Calculated properties

Crystal, Space group, Case, Functional, E_vac − E_F [eV]
CrRu2Zn(110) slab, P4/mmm, 8.1 Å thick film, PBEsol, 4.92